First-principles data

When the etch step (*Si)SiCl3 + *Si-Cl → *Si-*Si + SiCl4(g), where the two that stay were already bonded before the step (SiCl4 leaving, with a neighbour's Cl; once the site has reacted with 2 HCl) on silicon (100)-(2×1) with a single chlorine on each dimer atom (A = 1.18 nm² per surface cell) is calculated with HSE06-D3(BJ)//r2SCAN+rVV10 with a ωB97M-V cluster correction (remark: r2SCAN+rVV10 missed its lab check on barriers; includes the strain of a crowded layer), the activation barrier is 1.68 eV and the reverse barrier (from the adsorbed products) is 0.89 eV.

When the etch step (*O)2SiF2 + HF(g) + NH3(g) → (*O)SiF3 + *OH + NH3(g) (HF breaking the Si-O back bond, with NH3 as the proton's relay) on a-SiO2 (4.1 F/nm²) (Si center, neighbors before reaction F (1.56 Å), F (1.58 Å), O (1.60 Å) and O (1.61 Å), scission of the 1.61 Å bond, 1.45 nm² cell) is calculated with rev-vdW-DF2//r2SCAN+rVV10 (remark: r2SCAN+rVV10 missed its lab check on barriers; a barrierless path may exist; a higher saddle may lie on the way; a lower adsorbed state, with the proton already passed, may exist; one patch of a glass that a learned potential made; one site of one small amorphous model; the saddle covers only a later part of the step; the surface is metastable, as it has a lower form), the activation barrier (from the adsorbed state) is 0.25 eV and the overall barrier (largest rise from any state to a later one, desorption included) is 0.96 eV.

When the reaction N-SiH2(NEt2)* + NH2 → N-SiH(NEt2)* + NH3 (hydrogen abstraction by a radical; following N-H* + SiH2(NEt2)2 → N-SiH2(NEt2)* + HNEt2; the grafted Si is bonded to one NH of the surface) on β-Si3N4(0001) (NH2: 6.0/nm², NH: 6.0/nm²) (lateral cell size 1.50 nm²) is calculated with HSE06-D3(BJ)//r2SCAN+rVV10 with a ωB97M-V cluster correction (remark: not checked against measurements), the activation barrier (from the adsorbed state) is 0.16 eV, the transition-state energy (relative to the separated reactants) is -0.07 eV, the reverse barrier (from the adsorbed products) is 1.00 eV and the overall barrier (largest rise from any state to a later one, desorption included) is 0.29 eV.